Relaxed structures from a DFT study of the reaction O-Ta(NMe2)4* + OH → O-Ta(NMe2)3(OH)* + NMe2 (ligand's substitution by a radical; following O-H* + Ta(NMe2)5 → O-Ta(NMe2)4* + HNMe2; the grafted Ta is bonded to one O of the surface) on α-cristobalite SiO2(101) with 4.9 single silanols per nm²

They can include metastable forms and reference structures, such as a clean host or a free molecule. Learned potentials proposed many of the starting structures, and made any amorphous part.

A slab (C8H40N4O65Si32Ta, net moment 1 μB), relaxed in r2SCAN+rVV10 with the first 40 atoms held:
150
Lattice="12.8567 0 0 -2.0524 12.6918 0 0 0 27.5" pbc="T T F"
H 7.08 2.814 6
H 3.353 5.987 6
H -0.375 9.16 6
H 8.755 12.333 6
H 1.73 0.184 6.474
H 10.859 3.357 6.474
H 7.132 6.53 6.474
H 3.405 9.703 6.474
O 5.86 1.102 7.332
O 2.133 4.275 7.332
O 11.262 7.448 7.332
O 7.535 10.621 7.332
Si 6.589 2.542 7.355
Si 2.862 5.715 7.355
Si -0.866 8.888 7.355
Si 8.264 12.061 7.355
Si 2.254 0.294 7.843
O 9.266 0.518 7.774
Si 11.383 3.467 7.843
O 5.539 3.691 7.774
Si 7.656 6.64 7.843
O 1.812 6.864 7.774
Si 3.929 9.813 7.843
O 10.942 10.037 7.774
O 0 2.816 7.898
O 9.129 5.989 7.898
O 5.402 9.162 7.898
O 1.675 12.335 7.898
Si 5.232 0.017 8.345
O 2.383 1.84 8.29
Si 1.505 3.19 8.345
O 11.512 5.013 8.29
Si 10.634 6.363 8.345
O 7.785 8.186 8.29
Si 6.907 9.536 8.345
O 4.058 11.358 8.29
O 7.806 2.577 8.414
O 4.078 5.75 8.414
O 0.351 8.923 8.414
O 9.48 12.096 8.414
Si 9.108 1.721 8.845
Si 10.777 11.239 8.849
O 10.407 2.679 8.863
Si 5.374 4.885 8.85
O 6.677 5.844 8.866
Si 1.656 8.069 8.863
O 2.955 9.024 8.861
O -0.775 12.191 8.865
O 5.281 0.681 9.807
O 1.532 3.83 9.826
O 10.638 6.99 9.834
O 6.885 10.176 9.828
O 8.946 1.128 10.336
O 5.16 4.244 10.317
O 10.549 10.674 10.346
O 1.513 7.55 10.393
Si 4.592 0.413 11.232
O 1.773 11.68 11.166
O 0.038 2.209 11.251
Si 0.862 3.605 11.269
O 9.156 5.406 11.32
Si 9.981 6.798 11.295
O 5.487 8.546 11.346
Si 6.264 9.963 11.301
O 3.541 1.601 11.543
O -0.119 4.84 11.606
O 9.002 8.038 11.623
O 5.241 11.161 11.668
Si 5.645 4.464 11.845
Si 9.407 1.388 11.863
Si 1.966 7.764 11.941
Si 11.076 10.896 11.859
O -0.31 10.267 12.024
O 7.117 3.845 12.081
O 5.756 6.035 12.142
O 10.863 0.758 12.176
O 9.539 2.96 12.196
O -1.649 12.467 12.222
O 3.429 7.163 12.252
Si 1.211 10.708 12.34
O 5.736 0.456 12.369
Si 12.415 1.141 12.375
O 2.016 3.577 12.405
Si 8.638 4.292 12.38
O 11.16 6.794 12.404
Si 5.017 7.436 12.439
O 2.051 9.327 12.367
O 7.473 10.035 12.371
Si 3.334 2.691 12.722
O 8.33 0.651 12.81
O 4.605 3.689 12.823
Si -0.362 5.954 12.759
Si 8.776 9.163 12.772
Si 5.017 12.321 12.776
O 0.889 6.974 12.859
O 10.06 10.144 12.87
O 1.325 11.561 13.717
O -0.197 1.789 13.856
O 8.736 4.851 13.9
O 5.525 7.842 13.909
H 3.23 0.945 14.091
H 0.726 1.788 14.148
O 3.026 1.895 14.115
O -0.652 5.222 14.184
H 9.589 5.185 14.198
O 8.534 8.496 14.232
O 4.796 11.727 14.249
H -0.407 4.293 14.256
H 7.665 8.071 14.31
H 5.191 8.548 14.529
H 1.889 11.262 14.483
H 6.796 1.451 14.6
H 7.959 12.245 14.796
H 2.665 8.825 15.216
H 5.409 2.283 15.303
H 8.828 0.734 15.376
H 0.989 9.376 15.369
C 6.352 1.774 15.534
C 7.421 12.609 15.683
O 4.867 9.423 15.814
C 1.974 9.371 15.853
H 7.021 2.518 15.987
H 7.975 9.953 15.968
N 2.439 10.742 16.074
Ta 4.4 11.372 16.126
H 0.429 11.347 16.315
N 6.663 11.531 16.256
H 10.232 0.277 16.389
N 6.125 0.662 16.456
H 4.696 8.753 16.481
H 1.857 8.823 16.799
C 7.488 10.491 16.796
C 1.404 11.483 16.798
H 1.629 12.547 16.812
H 6.889 9.78 17.359
H 8.285 10.907 17.423
H 4.729 1.854 17.485
C 5.615 1.241 17.694
H 1.314 11.131 17.835
N 4.614 11.144 18.139
H 6.359 1.908 18.151
H 3.283 9.516 18.228
H 5.348 0.468 18.409
H 7.999 0.03 18.498
C 4.042 10.01 18.834
C 5.526 11.855 19.007
H 4.811 9.265 19.099
H 6.358 11.215 19.337
H 3.568 10.322 19.775
H 5.013 12.204 19.915

A slab (C8H40N4O65Si32Ta, net moment 1 μB), relaxed in r2SCAN+rVV10 with the first 40 atoms held:
150
Lattice="12.8567 0 0 -2.0524 12.6918 0 0 0 27.5" pbc="T T F"
H 7.08 2.814 6
H 3.353 5.987 6
H -0.375 9.16 6
H 8.755 12.333 6
H 1.73 0.184 6.474
H 10.859 3.357 6.474
H 7.132 6.53 6.474
H 3.405 9.703 6.474
O 5.86 1.102 7.332
O 2.133 4.275 7.332
O 11.262 7.448 7.332
O 7.535 10.621 7.332
Si 6.589 2.542 7.355
Si 2.862 5.715 7.355
Si -0.866 8.888 7.355
Si 8.264 12.061 7.355
Si 2.254 0.294 7.843
O 9.266 0.518 7.774
Si 11.383 3.467 7.843
O 5.539 3.691 7.774
Si 7.656 6.64 7.843
O 1.812 6.864 7.774
Si 3.929 9.813 7.843
O 10.942 10.037 7.774
O 0 2.816 7.898
O 9.129 5.989 7.898
O 5.402 9.162 7.898
O 1.675 12.335 7.898
Si 5.232 0.017 8.345
O 2.383 1.84 8.29
Si 1.505 3.19 8.345
O 11.512 5.013 8.29
Si 10.634 6.363 8.345
O 7.785 8.186 8.29
Si 6.907 9.536 8.345
O 4.058 11.358 8.29
O 7.806 2.577 8.414
O 4.078 5.75 8.414
O 0.351 8.923 8.414
O 9.48 12.096 8.414
Si 9.107 1.721 8.846
O 10.407 2.678 8.863
Si 5.374 4.886 8.852
O 6.677 5.844 8.865
Si 1.655 8.068 8.862
O 2.954 9.024 8.861
Si 10.779 11.239 8.851
O -0.775 12.193 8.865
O 5.263 0.689 9.801
O 1.529 3.843 9.819
O 10.646 6.993 9.83
O 6.881 10.169 9.832
O 8.946 1.133 10.343
O 5.167 4.251 10.323
O 1.505 7.543 10.388
O 10.571 10.677 10.351
Si 4.592 0.447 11.238
O 1.784 11.708 11.227
O 0.045 2.227 11.251
Si 0.854 3.631 11.261
O 9.139 5.432 11.318
Si 9.977 6.817 11.286
Si 6.262 9.985 11.312
O 5.456 8.585 11.384
O 3.535 1.632 11.542
O -0.136 4.859 11.589
O 9.007 8.069 11.587
O 5.269 11.214 11.664
Si 9.418 1.413 11.864
Si 5.644 4.482 11.853
Si 1.962 7.757 11.934
Si 11.087 10.91 11.868
O 7.116 3.865 12.1
O 5.755 6.056 12.142
O -0.297 10.293 12.063
O 10.872 0.783 12.182
O 9.547 2.988 12.178
O 3.42 7.144 12.237
O -1.644 12.484 12.22
O 5.765 0.532 12.339
Si 12.426 1.16 12.378
O 2.012 3.626 12.393
Si 8.639 4.314 12.381
O 11.148 6.812 12.403
O 2.062 9.321 12.35
O 7.47 10.033 12.384
Si 1.231 10.705 12.379
Si 4.999 7.447 12.453
Si 3.318 2.727 12.715
O 8.352 0.69 12.84
O 4.6 3.708 12.831
Si -0.377 5.966 12.752
Si 8.785 9.167 12.764
Si 5.026 12.375 12.769
O 0.879 6.979 12.857
O 10.058 10.162 12.867
O 1.369 11.499 13.792
O -0.181 1.809 13.858
O 8.76 4.862 13.904
O 5.466 7.819 13.944
H 3.231 1.006 14.135
H 0.747 1.812 14.14
O 2.955 1.934 14.099
O -0.68 5.223 14.168
H 9.621 5.187 14.191
O 8.585 8.461 14.208
O 4.745 11.79 14.227
H -0.397 4.306 14.253
H 7.742 7.995 14.305
H 5.334 8.636 14.496
H 1.981 11.195 14.505
H 8.093 11.942 14.481
H 6.299 1.5 14.592
H 3.171 8.786 15.11
H 9.017 1.447 15.19
H 1.434 9.086 15.297
H 7.502 10.467 15.293
C 7.799 11.499 15.444
H 4.993 2.239 15.52
C 5.993 1.798 15.59
O 5.368 9.66 15.74
C 2.414 9.179 15.782
H 6.669 2.592 15.934
N 6.728 12.263 16.018
N 2.684 10.576 16.125
Ta 4.52 11.46 16.14
H 8.685 11.55 16.09
C 9.123 0.959 16.17
H 0.621 10.932 16.41
N 5.99 0.671 16.522
H 10.164 1.088 16.482
H 5.631 9.091 16.468
H 2.385 8.544 16.679
H 8.445 1.455 16.86
C 1.576 11.102 16.921
H 1.693 12.171 17.084
H 4.573 1.647 17.737
C 5.562 1.179 17.819
H 1.523 10.602 17.898
N 4.906 11.157 18.109
H 6.247 1.959 18.183
H 3.785 9.375 18.161
H 8.105 0.172 18.532
H 5.513 0.379 18.555
C 4.534 9.908 18.745
H 5.404 9.243 18.876
C 5.847 11.877 18.94
H 6.802 11.34 19.036
H 4.122 10.087 19.748
H 5.447 12.01 19.955

A slab (C8H40N4O65Si32Ta, net moment 1 μB), relaxed in r2SCAN+rVV10 with the first 40 atoms held:
150
Lattice="12.8567 0 0 -2.0524 12.6918 0 0 0 27.5" pbc="T T F"
H 7.08 2.814 6
H 3.353 5.987 6
H -0.375 9.16 6
H 8.755 12.333 6
H 1.73 0.184 6.474
H 10.859 3.357 6.474
H 7.132 6.53 6.474
H 3.405 9.703 6.474
O 5.86 1.102 7.332
O 2.133 4.275 7.332
O 11.262 7.448 7.332
O 7.535 10.621 7.332
Si 6.589 2.542 7.355
Si 2.862 5.715 7.355
Si -0.866 8.888 7.355
Si 8.264 12.061 7.355
Si 2.254 0.294 7.843
O 9.266 0.518 7.774
Si 11.383 3.467 7.843
O 5.539 3.691 7.774
Si 7.656 6.64 7.843
O 1.812 6.864 7.774
Si 3.929 9.813 7.843
O 10.942 10.037 7.774
O 0 2.816 7.898
O 9.129 5.989 7.898
O 5.402 9.162 7.898
O 1.675 12.335 7.898
Si 5.232 0.017 8.345
O 2.383 1.84 8.29
Si 1.505 3.19 8.345
O 11.512 5.013 8.29
Si 10.634 6.363 8.345
O 7.785 8.186 8.29
Si 6.907 9.536 8.345
O 4.058 11.358 8.29
O 7.806 2.577 8.414
O 4.078 5.75 8.414
O 0.351 8.923 8.414
O 9.48 12.096 8.414
Si 9.108 1.721 8.844
Si 5.374 4.885 8.85
Si 10.777 11.239 8.85
O 10.407 2.679 8.863
O 6.677 5.844 8.866
Si 1.656 8.069 8.863
O 2.955 9.024 8.861
O -0.775 12.191 8.865
O 5.28 0.681 9.807
O 1.533 3.829 9.826
O 10.636 6.992 9.833
O 6.886 10.176 9.828
O 8.947 1.127 10.336
O 5.162 4.243 10.317
O 10.551 10.673 10.346
O 1.512 7.548 10.392
Si 4.592 0.413 11.233
O 1.772 11.68 11.167
O 0.037 2.21 11.251
Si 0.862 3.606 11.27
O 9.156 5.407 11.32
Si 9.981 6.8 11.295
O 5.487 8.547 11.346
Si 6.264 9.964 11.301
O 3.541 1.601 11.544
O -0.117 4.841 11.605
O 9.002 8.04 11.626
O 5.241 11.163 11.667
Si 5.647 4.465 11.845
Si 9.408 1.389 11.862
Si 1.967 7.763 11.939
Si 11.077 10.896 11.86
O -0.309 10.267 12.028
O 7.118 3.845 12.082
O 5.758 6.036 12.14
O 10.863 0.759 12.178
O 9.541 2.961 12.193
O 3.43 7.16 12.247
O -1.648 12.467 12.22
Si 1.213 10.706 12.341
O 5.736 0.457 12.368
Si 12.416 1.141 12.375
O 2.016 3.576 12.407
Si 8.64 4.293 12.38
O 11.161 6.795 12.403
Si 5.017 7.436 12.437
O 2.053 9.326 12.364
O 7.472 10.036 12.372
Si 3.336 2.692 12.723
O 8.329 0.654 12.808
O 4.606 3.691 12.823
Si -0.361 5.955 12.759
Si 8.775 9.165 12.774
Si 5.018 12.322 12.775
O 0.891 6.974 12.859
O 10.059 10.147 12.87
O 1.332 11.556 13.72
O -0.195 1.787 13.857
O 8.74 4.85 13.9
O 5.521 7.84 13.909
H 3.238 0.948 14.096
H 0.729 1.786 14.147
O 3.032 1.897 14.119
O -0.655 5.223 14.183
H 9.595 5.18 14.197
O 8.534 8.502 14.235
O 4.798 11.729 14.248
H -0.404 4.296 14.258
H 7.666 8.073 14.313
H 5.198 8.555 14.525
H 1.895 11.253 14.484
H 6.779 1.455 14.595
H 7.964 12.268 14.803
H 2.702 8.814 15.198
H 5.399 2.293 15.303
H 8.819 0.755 15.357
H 1.019 9.342 15.356
C 6.338 1.777 15.53
C 7.415 12.638 15.681
C 2.004 9.347 15.838
O 4.897 9.434 15.809
H 7.013 2.515 15.986
H 7.956 9.969 15.981
N 2.449 10.722 16.07
Ta 4.402 11.376 16.125
H 0.432 11.301 16.311
N 6.663 11.563 16.263
H 10.217 0.322 16.388
N 6.106 0.664 16.449
H 4.776 8.766 16.488
H 1.895 8.791 16.781
C 7.495 10.529 16.807
C 1.405 11.445 16.797
H 1.616 12.511 16.819
H 6.903 9.836 17.399
H 8.308 10.952 17.408
H 4.688 1.839 17.467
C 5.582 1.239 17.682
H 1.317 11.083 17.831
H 6.314 1.918 18.14
N 4.61 11.148 18.14
H 3.31 9.496 18.22
H 5.322 0.465 18.399
H 7.966 0.057 18.508
C 4.051 10.007 18.834
C 5.509 11.871 19.012
H 4.831 9.278 19.112
H 6.353 11.245 19.337
H 3.56 10.314 19.768
H 4.991 12.205 19.921

A slab (C6H34N3O65Si32Ta), relaxed in r2SCAN+rVV10 with the first 40 atoms held:
141
Lattice="12.8567 0 0 -2.0524 12.6918 0 0 0 27.5" pbc="T T F"
H 7.08 2.814 6
H 3.353 5.987 6
H -0.375 9.16 6
H 8.755 12.333 6
H 1.73 0.184 6.474
H 10.859 3.357 6.474
H 7.132 6.53 6.474
H 3.405 9.703 6.474
O 5.86 1.102 7.332
O 2.133 4.275 7.332
O 11.262 7.448 7.332
O 7.535 10.621 7.332
Si 6.589 2.542 7.355
Si 2.862 5.715 7.355
Si -0.866 8.888 7.355
Si 8.264 12.061 7.355
Si 2.254 0.294 7.843
O 9.266 0.518 7.774
Si 11.383 3.467 7.843
O 5.539 3.691 7.774
Si 7.656 6.64 7.843
O 1.812 6.864 7.774
Si 3.929 9.813 7.843
O 10.942 10.037 7.774
O 0 2.816 7.898
O 9.129 5.989 7.898
O 5.402 9.162 7.898
O 1.675 12.335 7.898
Si 5.232 0.017 8.345
O 2.383 1.84 8.29
Si 1.505 3.19 8.345
O 11.512 5.013 8.29
Si 10.634 6.363 8.345
O 7.785 8.186 8.29
Si 6.907 9.536 8.345
O 4.058 11.358 8.29
O 7.806 2.577 8.414
O 4.078 5.75 8.414
O 0.351 8.923 8.414
O 9.48 12.096 8.414
Si 9.107 1.722 8.849
Si 1.644 8.063 8.85
O 10.409 2.677 8.863
Si 5.377 4.892 8.86
O 6.68 5.847 8.863
O 2.953 9.013 8.867
Si 10.782 11.239 8.85
O -0.774 12.195 8.865
O 5.271 0.658 9.822
O 1.548 3.841 9.818
O 10.667 7.011 9.82
O 6.897 10.127 9.85
O 1.369 7.487 10.33
O 8.938 1.154 10.352
O 5.198 4.324 10.363
O 10.601 10.674 10.355
O 0.122 2.144 11.208
O 9.21 5.353 11.231
O 1.839 11.626 11.233
Si 4.629 0.376 11.269
Si 0.891 3.569 11.258
Si 10.014 6.758 11.265
Si 6.299 9.919 11.338
O 5.532 8.506 11.439
O 3.572 1.549 11.614
O -0.147 4.751 11.61
O 9.009 7.969 11.622
O 5.299 11.142 11.676
Si 1.94 7.63 11.837
Si 9.435 1.382 11.875
Si 5.669 4.514 11.906
O 3.401 6.966 11.889
Si -1.729 10.877 11.873
O 10.906 0.765 12.125
O 7.154 3.914 12.13
O -0.259 10.258 12.08
O 9.552 2.947 12.255
O 5.758 6.06 12.341
O 2.094 9.186 12.255
O -1.621 12.439 12.27
O 5.788 0.423 12.392
Si 12.457 1.126 12.359
O 2.051 3.572 12.385
Si 8.694 4.312 12.367
O 11.18 6.758 12.385
Si 4.86 7.412 12.446
O 7.526 9.99 12.4
Si 1.295 10.581 12.352
Si 3.361 2.691 12.744
Si -0.367 5.883 12.75
O 8.394 0.614 12.838
O 4.645 3.665 12.835
O 0.919 6.857 12.833
Si 8.83 9.108 12.755
O 10.103 10.097 12.849
Si 5.075 12.293 12.795
O -0.172 1.827 13.818
O 8.91 5.003 13.832
O 1.502 11.261 13.824
O 4.688 7.936 13.939
H 0.742 1.807 14.138
O 2.996 1.973 14.166
H 9.823 5.006 14.151
O -0.734 5.162 14.166
H 8.607 7.44 14.236
O 8.614 8.405 14.215
H 2.363 11.104 14.231
H 3.34 1.082 14.299
H -0.388 4.273 14.303
O 4.857 11.662 14.257
H 5.289 8.559 14.436
H 10.219 0.495 14.941
H 6.086 1.087 14.926
H 9.421 11.936 14.862
H 7.279 2.397 15.016
H 7.112 9.159 15.069
O 6.237 9.518 15.285
C 8.743 12.476 15.535
C 6.769 1.611 15.591
Ta 5.928 11.402 15.876
H 11.412 0.353 16.242
N 7.724 0.698 16.202
N 7.86 11.56 16.235
H 6.17 2.116 16.36
H 9.255 9.99 16.452
H 9.018 2.298 16.691
C 8.585 10.612 17.06
C 8.513 1.447 17.171
H 5.487 8.761 17.321
N 4.918 10.786 17.459
H 9.262 0.812 17.64
H 7.896 9.951 17.588
H 9.194 11.137 17.808
H 3.851 9.032 17.942
C 4.881 9.41 17.946
H 4.081 12.655 17.95
H 7.869 1.861 17.958
H 3.015 11.263 18.236
C 4.052 11.621 18.282
H 5.246 9.364 18.98
H 4.365 11.577 19.334

A slab (C6H34N3O65Si32Ta), relaxed in r2SCAN+rVV10 with the first 40 atoms held:
141
Lattice="12.8567 0 0 -2.0524 12.6918 0 0 0 27.5" pbc="T T F"
H 7.08 2.814 6
H 3.353 5.987 6
H -0.375 9.16 6
H 8.755 12.333 6
H 1.73 0.184 6.474
H 10.859 3.357 6.474
H 7.132 6.53 6.474
H 3.405 9.703 6.474
O 5.86 1.102 7.332
O 2.133 4.275 7.332
O 11.262 7.448 7.332
O 7.535 10.621 7.332
Si 6.589 2.542 7.355
Si 2.862 5.715 7.355
Si -0.866 8.888 7.355
Si 8.264 12.061 7.355
Si 2.254 0.294 7.843
O 9.266 0.518 7.774
Si 11.383 3.467 7.843
O 5.539 3.691 7.774
Si 7.656 6.64 7.843
O 1.812 6.864 7.774
Si 3.929 9.813 7.843
O 10.942 10.037 7.774
O 0 2.816 7.898
O 9.129 5.989 7.898
O 5.402 9.162 7.898
O 1.675 12.335 7.898
Si 5.232 0.017 8.345
O 2.383 1.84 8.29
Si 1.505 3.19 8.345
O 11.512 5.013 8.29
Si 10.634 6.363 8.345
O 7.785 8.186 8.29
Si 6.907 9.536 8.345
O 4.058 11.358 8.29
O 7.806 2.577 8.414
O 4.078 5.75 8.414
O 0.351 8.923 8.414
O 9.48 12.096 8.414
Si 9.107 1.722 8.849
Si 1.644 8.063 8.85
O 10.409 2.676 8.864
Si 5.377 4.892 8.86
O 6.681 5.847 8.863
O 2.953 9.013 8.867
Si 10.782 11.239 8.85
O -0.774 12.195 8.865
O 5.272 0.658 9.822
O 1.548 3.84 9.819
O 10.667 7.011 9.82
O 6.897 10.128 9.85
O 1.37 7.487 10.33
O 8.937 1.154 10.351
O 5.198 4.324 10.364
O 10.602 10.674 10.354
O 0.122 2.142 11.208
O 9.211 5.35 11.229
O 1.84 11.624 11.231
Si 4.629 0.374 11.268
Si 0.891 3.567 11.258
Si 10.014 6.755 11.265
Si 6.299 9.918 11.338
O 5.533 8.504 11.437
O 3.571 1.547 11.613
O -0.147 4.749 11.611
O 9.007 7.965 11.624
O 5.298 11.14 11.678
Si 1.941 7.629 11.838
Si 9.434 1.381 11.874
Si 5.668 4.513 11.906
O 3.401 6.965 11.892
Si -1.729 10.876 11.873
O 10.905 0.763 12.123
O 7.154 3.913 12.13
O -0.258 10.258 12.082
O 9.552 2.946 12.256
O 5.758 6.059 12.343
O 2.093 9.185 12.256
O -1.622 12.437 12.272
O 5.787 0.422 12.393
Si 12.455 1.124 12.358
O 2.051 3.57 12.386
Si 8.694 4.31 12.366
O 11.18 6.756 12.384
Si 4.861 7.412 12.446
O 7.526 9.988 12.4
Si 1.296 10.58 12.352
Si 3.361 2.689 12.744
Si -0.367 5.881 12.75
O 8.394 0.612 12.838
O 4.645 3.663 12.835
O 0.918 6.855 12.833
Si 8.829 9.105 12.756
O 10.103 10.093 12.848
Si 5.073 12.291 12.797
O -0.177 1.825 13.818
O 8.91 5.004 13.831
O 1.507 11.261 13.823
O 4.693 7.94 13.939
H 0.737 1.806 14.139
O 2.999 1.968 14.165
H 9.823 5.008 14.15
O -0.734 5.161 14.166
H 8.604 7.439 14.237
O 8.616 8.404 14.217
H 2.372 11.111 14.224
H 3.333 1.072 14.289
H -0.394 4.269 14.3
O 4.855 11.663 14.258
H 5.293 8.569 14.431
H 10.236 0.433 14.886
H 9.419 11.853 14.854
H 6.046 1.052 14.974
H 7.221 2.381 14.992
H 7.109 9.162 15.082
O 6.234 9.528 15.281
C 8.753 12.432 15.507
C 6.746 1.599 15.601
Ta 5.931 11.413 15.88
H 11.434 0.33 16.186
N 7.74 0.713 16.191
N 7.86 11.561 16.251
H 6.171 2.11 16.385
H 9.219 9.968 16.516
H 9.053 2.329 16.555
C 8.571 1.499 17.092
C 8.573 10.631 17.107
H 5.389 8.757 17.265
N 4.924 10.805 17.466
H 9.338 0.882 17.554
H 7.874 10.01 17.669
H 9.205 11.172 17.823
H 7.961 1.948 17.889
H 3.766 9.092 17.891
C 4.813 9.416 17.908
H 6.248 0.006 18.032
H 3.063 11.356 18.296
C 4.118 11.656 18.332
H 5.172 9.321 18.941
H 4.449 11.562 19.374

A slab (C6H34N3O65Si32Ta), relaxed in r2SCAN+rVV10 with the first 40 atoms held:
141
Lattice="12.8567 0 0 -2.0524 12.6918 0 0 0 27.5" pbc="T T F"
H 7.08 2.814 6
H 3.353 5.987 6
H -0.375 9.16 6
H 8.755 12.333 6
H 1.73 0.184 6.474
H 10.859 3.357 6.474
H 7.132 6.53 6.474
H 3.405 9.703 6.474
O 5.86 1.102 7.332
O 2.133 4.275 7.332
O 11.262 7.448 7.332
O 7.535 10.621 7.332
Si 6.589 2.542 7.355
Si 2.862 5.715 7.355
Si -0.866 8.888 7.355
Si 8.264 12.061 7.355
Si 2.254 0.294 7.843
O 9.266 0.518 7.774
Si 11.383 3.467 7.843
O 5.539 3.691 7.774
Si 7.656 6.64 7.843
O 1.812 6.864 7.774
Si 3.929 9.813 7.843
O 10.942 10.037 7.774
O 0 2.816 7.898
O 9.129 5.989 7.898
O 5.402 9.162 7.898
O 1.675 12.335 7.898
Si 5.232 0.017 8.345
O 2.383 1.84 8.29
Si 1.505 3.19 8.345
O 11.512 5.013 8.29
Si 10.634 6.363 8.345
O 7.785 8.186 8.29
Si 6.907 9.536 8.345
O 4.058 11.358 8.29
O 7.806 2.577 8.414
O 4.078 5.75 8.414
O 0.351 8.923 8.414
O 9.48 12.096 8.414
Si 9.106 1.72 8.85
O 10.408 2.676 8.863
Si 5.377 4.89 8.852
O 6.678 5.848 8.864
Si 1.651 8.065 8.854
O 2.953 9.02 8.864
Si 10.781 11.238 8.856
O -0.775 12.195 8.864
O 5.25 0.674 9.811
O 1.526 3.834 9.823
O 10.674 7.007 9.819
O 6.877 10.176 9.832
O 8.923 1.149 10.347
O 5.187 4.292 10.342
O 1.465 7.493 10.355
O 10.601 10.672 10.362
O 9.173 5.373 11.223
Si 9.98 6.777 11.249
O 1.748 11.691 11.224
Si 4.581 0.421 11.25
O 0.077 2.177 11.25
Si 0.858 3.596 11.266
O 5.458 8.547 11.313
Si 6.238 9.97 11.303
O 3.544 1.621 11.575
O -0.161 4.804 11.598
O 8.977 8.002 11.553
O 5.24 11.174 11.691
Si 9.391 1.384 11.878
Si 5.658 4.511 11.876
Si 1.929 7.704 11.894
Si 11.07 10.88 11.901
O 10.86 0.769 12.141
O 7.136 3.916 12.135
O 9.532 2.957 12.231
O 5.771 6.082 12.217
O 3.394 7.085 12.159
O -0.31 10.29 12.162
O 2.053 9.27 12.265
O -1.685 12.446 12.285
O 5.737 0.464 12.366
Si 12.404 1.14 12.385
O 2.019 3.618 12.395
Si 8.678 4.319 12.357
O 11.126 6.782 12.391
Si 4.943 7.455 12.398
O 7.443 9.985 12.385
Si 1.244 10.66 12.376
Si 3.333 2.734 12.733
Si -0.403 5.927 12.743
Si 8.743 9.096 12.726
O 8.334 0.642 12.834
O 4.613 3.722 12.829
O 0.862 6.928 12.835
O 10.024 10.081 12.848
Si 5.007 12.324 12.827
O 8.906 5.001 13.825
O 1.502 11.359 13.83
O -0.23 1.824 13.852
O 5.174 8.03 13.904
O 2.987 1.992 14.144
O 8.391 8.319 14.115
H 0.679 1.794 14.182
H 9.817 4.973 14.151
O -0.76 5.201 14.159
H 8.722 7.419 14.218
H 6.098 8.115 14.182
H 2.412 11.302 14.159
H 3.312 1.091 14.256
H -0.37 4.336 14.325
O 4.716 11.725 14.274
H 5.821 1.325 14.635
H 7.055 2.592 14.622
H 9.084 11.925 14.764
H 9.97 0.539 15.016
C 6.508 1.887 15.262
H 4.738 9.339 15.301
C 8.441 12.412 15.507
N 7.407 1.003 15.966
H 5.913 2.488 15.964
H 8.956 9.932 16.049
O 4.963 9.863 16.081
N 7.501 11.448 16.059
Ta 5.554 11.699 16.125
H 11.143 0.138 16.288
H 8.884 2.475 16.272
C 8.184 10.339 16.709
C 8.27 1.773 16.853
H 7.484 9.534 16.933
H 8.938 1.124 17.422
H 7.684 2.363 17.571
H 8.664 10.663 17.642
H 5.926 0.883 17.999
N 4.992 11.8 18.037
H 5.94 9.964 18.476
C 6.139 0.048 18.664
C 5.228 10.662 18.913
H 3.133 12.258 18.922
H 4.301 10.106 19.104
H 6.563 0.442 19.598
H 5.628 11.002 19.877
